(101) Co$_2$Fe surface (space group I4/mcm, No. 140), 8.6 Å thick film | TASK | work function 3.49 eV
Ti2TaNbN4 (space group I4/mmm), (100) surface, 6.5 Å film | HSEsol | work function 2.62 eV
Ti$_3$RuZn$_2$, (101) surface slab, roughly 9 Å in thickness, a {310} face of the cubic parent, outermost titanium substituted with hafnium | BEEF-vdW | work function 3.97 eV
(110) CrMn$_2$Si surface (space group P4/mmm, No. 123), 7.9 Å thick film | WC (remark: doubtful) | work function 4.68 eV
(010) Ca$_2$Ni surface (space group Pnma, No. 62), 9.9 Å thick film | DFT-HSE06 | work function 2.94 eV
(100) Rb$_2$OsCl$_4$Br$_2$ surface (space group I4/mmm, No. 139), 10.7 Å thick film | DFT-PBEsol | work function 5.34 eV
(110) TiTa$_2$ surface (space group I4/mmm, No. 139), 7.0 Å thick film | vdW-DF-C09 | work function 4.39 eV
(010) TiNbNi surface (space group Ima2, No. 46), 6.1 Å thick film | r2SCAN+rVV10 | work function 3.56 eV
(001) Ti$_6$Ru$_5$Ir surface (space group Immm, No. 71), 6.5 Å thick film | DFT-PBEsol | work function 4.65 eV
(100) CaNbIr$_2$Al surface (space group I$\bar{4}$m2, No. 119), 8.3 Å thick film | DFT (LDA) | work function 4.04 eV
(110) Pd$_8$SnSb$_2$ surface (space group C2/m, No. 12), 7.8 Å thick film | BEEF-vdW | work function 4.75 eV
Nb5In (space group P4/mmm), (110) surface, 7.2 Å film | HSEsol+SOC | work function 4.70 eV
(110) Ag$_5$Ga$_4$ surface (space group I4/mmm, No. 139), 14.0 Å thick film | GAM (remark: doubtful: the cells may differ in a second way, such as a distortion that only some of them made, so their differences needn't come from the stated change) | work function 4.15 eV
(11$\bar{2}$0) SrMgIrO$_6$ surface (space group P312, No. 149), 7.8 Å thick film | DFT-HSE06 | work function 5.72 eV
NbRu6Al5 (space group Immm), (001) surface, 19.1 Å film | DFT-r2SCAN | work function 4.71 eV
(11$\bar{2}$0) CoPdNi$_3$ surface (space group R3m, No. 160), 3.8 Å thick film | DFT (LDA) | work function 4.68 eV